DFT results

1. aqueous oxidation of the Ge-H bond of GeH(GeH3)2-H (a cluster model of germanium) by H2O2 with F⁻, 3 extra waters included explicitly, relative to the preassociated etchant at 1 M, single-step oxidation path: LC-ωPBE-D3(BJ)/SMD//B3LYP-D4 (remark: this method missed its lab check; the change with temperature is unreliable; B3LYP-D4 and ωB97M-V disagree, so the saddle may be misplaced; ωB97M-V's barriers for Ge and SiGe are far above those from measured etch rates) log10 of the Eyring rate constant per bond (s⁻¹) at 80 °C and 1 M preassociated etchant -15.7